Calculated properties

Si0.5Ge0.5(100)-(2×1), with one Cl on each dimer atom, etch step (*Si)2SiCl2 + HCl(g) → (*Si)SiCl3 + *SiH (HCl breaking the Si-Si back bond; once the site has reacted with 1 HCl), at the Si that starts bonded to Cl at 2.06, Cl at 2.07, Si at 2.36 and Si at 2.38 Å, whose 2.38 Å bond breaks, 1.22 nm² cell by HSE06-D3(BJ)//r2SCAN+rVV10 (remark: includes the strain of a crowded layer; its k-points omit Γ, so the gap may be too wide; one random arrangement of the alloy; other bonds change too) → computed transition-state bandgap of the thin slab with surface states 1.83 eV
(110) surface of germanium with every outermost atom terminated by a single hydrogen atom, etch step (*Ge)(*GeH)2Ge(OH) + H2O(g) → (*Ge)(*GeH)Ge(OH)2 + *GeH2 (H2O breaking the Ge-Ge chain bond), periodic slab with a lateral area of 1.36 nm² by HSE06-D3(BJ)//r2SCAN+rVV10 (remark: its k-points omit Γ, so the gap may be too wide) → computed E_gap (thin slab, incl. surface states, before reaction) 2.47 eV, position of the slab's highest filled level prior to reaction, with the vacuum level set to zero -5.30 eV, energy of the lowest unoccupied state of the initial slab, referenced to vacuum -2.84 eV, computed transition-state bandgap of the thin slab with surface states 2.38 eV, computed electronic band gap of the product-adsorbed thin slab, with surface states included 2.40 eV